Simulation summary

* RhNiAl2 (P4/mmm, #123): PBE (remark: without LO-TO splitting) top optical phonon 385 cm-1
* D022 TiAl3, uniaxial ε_[110] = -2.4%, ε_⊥ = 0: PBE (remark: without LO-TO splitting) top optical phonon 378 cm-1
* ordered In0.75Ga0.25Se0.5S0.5 (R3m, #160): MACE-MPA-0+D3(BJ) (machine-learned potential) (remark: without LO-TO splitting) top optical phonon 287 cm-1
* TiTa8AlC6 (P-6m2, #187): PET-OMat-S (machine-learned potential) (remark: without LO-TO splitting) top optical phonon 688 cm-1